Calculated properties

compound  system  method  remark  apparent activation barrier, referenced to the gas-phase reactant [eV]
the reaction HCOOH* → HCOO* + H* on Mo(321) precovered with 2.7 CH2CHCH2 per nm²  1.11 nm² cell  RPBE//rev-vdW-DF2  any barrier to entering the layer is left out  -0.11
the reaction NH3* → NH2* + H* on Ir(211) precovered with 1.6 (EtCp) per nm²  1.82 nm² cell  r2SCAN+rVV10//rev-vdW-DF2  the same calculation in rev-vdW-DF2 missed its lab check on clean surfaces' barriers; any barrier to entering the layer is left out  -0.34
the reaction RuCp2* → Ru(cyclo[CCHCHCHCH])(Cp)* + H* on Ru(0001) precovered with 3.8 CO per nm²  1.59 nm² cell  optB88-vdW//rev-vdW-DF2  the same calculation in rev-vdW-DF2 missed its lab check on clean surfaces' barriers; any barrier to entering the layer is left out  -1.10
the reaction HCOOH* → HCOO* + H* on Rh(111) precovered with 2.5 Me-amd per nm²  1.57 nm² cell, Me-amd: N,N'-dimethylacetamidinate  rev-vdW-DF2  this method missed its lab check on clean surfaces' barriers; any barrier to entering the layer is left out  -0.47